When a TiAl(110)/La2TiO5(010) stack is calculated with r2SCAN+rVV10 (remark: this method failed a lab check: work of separation), the work of interfacial separation is 1.07 J/m^2.
We ran r2SCAN+rVV10 on a V2GaC(0001)/NbRu(111) stack and found that its work of interfacial separation is 5.02 J/m^2, its shortest distance across the interface is 2.36 Å and its work function difference (V2GaC minus NbRu) is 0.37 eV.
When a CsS(010)/ZnCN2(110) stack is calculated with r2SCAN+rVV10, the work of interfacial separation is 0.47 J/m^2, the shortest distance across the interface is 2.27 Å and the dipole potential step across the interface is -0.22 eV.
We ran r2SCAN+rVV10 on a t-ZrO2(101)/YVO4(100) stack and found that its work of interfacial separation is 1.25 J/m^2, its shortest distance across the interface is 2.10 Å and its dipole potential step across the interface is -0.34 eV.
We ran r2SCAN+rVV10 on a TaNi3(010)/cubic HfO2(111) stack (remark: this method failed a lab check: work of separation) and found that its work of interfacial separation is 2.11 J/m^2.
When a DyNiSb(110)/GeS(100) stack is calculated with r2SCAN+rVV10, the work of interfacial separation is 1.14 J/m^2, the shortest distance across the interface is 2.30 Å and the dipole potential step across the interface is -0.40 eV.
We ran r2SCAN+rVV10 on a TiAl(101)/MoP(10-11) stack and found that its work of interfacial separation is 4.02 J/m^2, its shortest distance across the interface is 2.46 Å and its work function difference (TiAl minus MoP) is 0.06 eV.
When an YNi2(100)/Zr3GeO8(001) stack is calculated with r2SCAN+rVV10 (remark: this method failed a lab check: work of separation), the work of interfacial separation is 2.67 J/m^2.
When a TaSi2(0001)/Ta2GaC(0001) stack is calculated with r2SCAN+rVV10, the work of interfacial separation is 5.20 J/m^2, the shortest distance across the interface is 2.53 Å and the work function difference (TaSi2 minus Ta2GaC) is -0.77 eV.
We ran r2SCAN+rVV10 on a Re(0001)/Ba2OTe(001) stack (remark: this method failed a lab check: work of separation) and found that its work of interfacial separation is 1.10 J/m^2.
When I4/mcm Co2B(110) on P63/m PrBr3(11-20) is calculated with r2SCAN+rVV10 (remark: this method failed a lab check: work of separation), the work of interfacial separation is 0.60 J/m^2.
When Fm-3m PbTe(100) on P-4m2 AlInAs2(100) [zincblende (110)] is calculated with r2SCAN+rVV10, the work of interfacial separation is 0.54 J/m^2, the shortest distance across the interface is 2.65 Å and the dipole potential step across the interface is -0.70 eV.
We ran r2SCAN+rVV10 on a cubic TaN(100)/Ni2In3(01-11) stack and found that its work of interfacial separation is 1.66 J/m^2, its shortest distance across the interface is 1.98 Å and its work function difference (TaN minus Ni2In3) is -1.17 eV.
When a MgTe(11-20)/AlNbO4(20-1) stack is calculated with r2SCAN+rVV10, the work of interfacial separation is 0.35 J/m^2, the shortest distance across the interface is 2.00 Å and the dipole potential step across the interface is 0.67 eV.
We ran r2SCAN+rVV10 on CuZn(110) on YF3(111) (β-YF3 structure) (remark: this method failed a lab check: a work of adhesion's change between two substrates) and found that its work of separation (WoS) is 0.48 J/m^2, its min(W_sep, 2γ_metal) is 0.48 J/m^2 and its contact angle (CA) is 135 °.
We ran r2SCAN+rVV10 on Pm-3m NiAl(110) on Fm-3m Co2MnSn(110) and found that its work of interfacial separation is 4.11 J/m^2, its shortest distance across the interface is 2.42 Å and its work function difference (NiAl minus Co2MnSn) is 0.38 eV.
We ran r2SCAN+rVV10 on a trigonal Si3N4(10-10)/WS2(0001) stack and found that its work of interfacial separation is 0.63 J/m^2, its shortest distance across the interface is 2.33 Å and its dipole potential step across the interface is 1.03 eV.
We ran r2SCAN+rVV10 on a HfW2(100)/Bi2Ti4O11(100) stack (remark: this method failed a lab check: work of separation) and found that its work of interfacial separation is 2.41 J/m^2.
We ran r2SCAN+rVV10 on the In(101)/TaSi2(0001) interface and found that its work of separation (WoS) is 2.00 J/m^2, its min(W_sep, 2γ_metal) is 1.03 J/m^2, its contact angle (CA) is 0 ° and its interface distance d_int is 2.37 Å.
We ran r2SCAN+rVV10 on the Mo(110)/SnO2(110) interface (remark: this method failed a lab check: a work of adhesion's change between two substrates) and found that its work of separation (WoS) is 2.64 J/m^2, its min(W_sep, 2γ_metal) is 2.64 J/m^2 and its contact angle (CA) is 102 °.
When Pm-3m TiRe(100) on P4/mmm K2PdCl4(001) is calculated with r2SCAN+rVV10 (remark: this method failed a lab check: work of separation), the work of interfacial separation is 1.97 J/m^2.
When a 4H SiC(11-20)/t-ZrO2(001) stack is calculated with r2SCAN+rVV10, the work of interfacial separation is 3.83 J/m^2, the shortest distance across the interface is 1.67 Å and the dipole potential step across the interface is 0.61 eV.
When a RbLuO2(0001)/BaMgF4(010) stack is calculated with r2SCAN+rVV10, the work of interfacial separation is 0.29 J/m^2, the shortest distance across the interface is 2.80 Å and the dipole potential step across the interface is -0.50 eV.
We ran r2SCAN+rVV10 on F-43m BN(100) on Pca21 CoAsS(010) and found that its work of interfacial separation is 1.31 J/m^2, its shortest distance across the interface is 1.87 Å and its dipole potential step across the interface is -0.57 eV.